{"formula": "Ta3B2", "sg": "P4/mbm", "xc": "LDA", "density of states within about 0.2 eV of the Fermi energy [states/eV per atom]": 0.269}
{"formula": "Ba2Au6In", "sg": "Fm-3m", "xc": "LDA", "remark": "doubtful", "density of states within about 0.2 eV of the Fermi energy [states/eV per atom]": 0.269}
{"formula": "AgCu2TiSe4", "sg": "I-42m", "case": "same cell size and shape as AgCu2SnSe4", "xc": "r2SCAN", "density of states within about 0.2 eV of the Fermi energy [states/eV per atom]": 0.833}
{"formula": "Zr3Ni", "sg": "Pm-3n", "xc": "HSE06", "density of states within about 0.2 eV of the Fermi energy [states/eV per atom]": 0.847}
{"formula": "EuCu", "sg": "P63/mmc", "xc": "r2SCAN", "density of states within about 0.2 eV of the Fermi energy [states/eV per atom]": 0.923, "DOS spin polarization near EF [%]": 47.04, "GH [GPa]": 14.35, "E_Hill [GPa]": 36.76, "C11 [GPa]": 62.94, "C12 [GPa]": 29.64}
{"formula": "HfFeSb", "sg": "P63mc", "xc": "r2SCAN", "density of states within about 0.2 eV of the Fermi energy [states/eV per atom]": 0.382, "DOS spin polarization near EF [%]": -1.63, "max. atomic spin moment ms [μ_B]": 1.607}
{"formula": "HfPd2Cu", "sg": "P4/mmm", "xc": "PBEsol", "density of states within about 0.2 eV of the Fermi energy [states/eV per atom]": 0.892, "avg. Fermi velocity vF [10⁵ m/s]": 2.595}
{"formula": "Hf3ZrO2Te2", "sg": "P3m1", "case": "same cell size and shape as Hf3ZrC2Te2", "xc": "MS-B86bl", "density of states within about 0.2 eV of the Fermi energy [states/eV per atom]": 0.538}